ferrous pyrophosphate (C2/m), +1% uniaxial strain along [010], other dimensions held / DFT (PBEsol) / magnetic moment 0.73 Bohr magnetons per atom
Cu₃GeTe₂ (P6₃/mmc) / r2SCAN meta-GGA / N(E) within ~0.4 eV of EF 0.312 states/eV per atom
V₂FeTeS₅ (Cm) / r²SCAN+rVV10 (remark: doubtful) / magnetic moment 0.22 Bohr magnetons per atom
Al₂AgPd₆ (Fmmm) / PET-OMat-S (machine-learned potential) / cell volume per atom 15.2 A^3/atom
AgCuSn (I4/mmm) / DFT (PBEsol) / N(E) within ~0.2 eV of EF 0.321 states/eV per atom
Al₉Cu₄Pt₂ (P-3m1) / EAM (force field) (remark: doubtful: it relaxed to a cell whose proportions differ from the given one's by over 8%) / VRH shear modulus G 7.80 GPa / Hill-averaged Young's modulus 22.73 GPa / C11 100.3 GPa / C12 98.62 GPa / C13 62.55 GPa / C33 131.7 GPa
double perovskite tricalcium tungstate, at 1.5 GPa / RS-DDH / theoretical smallest valence-to-conduction band gap at the same k-point 5.543 eV
GaNiPtMn (F-43m), at 12 GPa / DFT (PBEsol) / magnetic moment 1.00 Bohr magnetons per atom
spinel ZnGa2O4 (Fd-3m), +0.8% uniaxial strain along [001] / GFN1-xTB (tight binding) / cell volume per atom 11.7 A^3/atom
NbAu2 (Fd-3m) / r2SCAN meta-GGA / incompressibility 178 GPa
LiSb₃O₄Br₂ (Amm2), on the lattice of LiSb3O4Cl2 / DFT (PBEsol) / elastic Debye temperature θD 317.4 K
SnAlCo₄Zr₄ (C2/m) / DFT (PBEsol) / cell volume per atom 16.1 A^3/atom
Au3Cu3Ga2 (Pmmm) / r2SCAN meta-GGA / E_f -0.07 eV/atom
Rh₂NpGe₂ (I4/mmm), +4.5% uniaxial strain along [001], other dimensions held / HSE06 hybrid DFT / magnetic moment 0.85 Bohr magnetons per atom
AlTaHf (P6₃/mmc) / RPA@r²SCAN / E_f -0.24 eV/atom
indium(I) bromide (Cmcm), -3% biaxial strain in the (010) plane / DFT-LDA / lowest q = 0 optical phonon frequency ν_opt (minus sign if imaginary) 27.67 cm-1